Simulation summary

With DFT-PBEsol, we obtain for the (1 1 0) surface plane of FePd4Pt4 (I4/mmm) (t_film = 5.8 Å) a DOS within ~0.2 eV of EF of 1.220 states/eV per atom, a spin polarisation of the electronic states near the Fermi level of -3.51 % and a largest atomic spin magnetic moment of 3.283 μB.
With MACE-MPA-0 (machine-learned potential), we obtain for neutral antisite rhodium on the magnesium sublattice (RhMg) in LaMgRh4 (F-43m) (24-atom cell, chemical potentials of the pure elements) a defect formation enthalpy ΔHf of 1.99 eV.
Calculations on HfZrSn2Se8 (P-1) with optB86b-vdW (remark: doubtful: it includes the strain energy of another functional's geometry) yield an alloy formation enthalpy from the P-1 parent compounds HfSnSe4 and ZrSnSe4 of 0.123 meV per atom.
Calculations on the (0 1 0) surface plane of KO3Ru (P2_1/c) (t_film = 8.2 Å) with DFT-HSE06 (remark: doubtful: two programs disagree under PBEsol) yield a magnetic moment per atom of 0.20 μB/atom.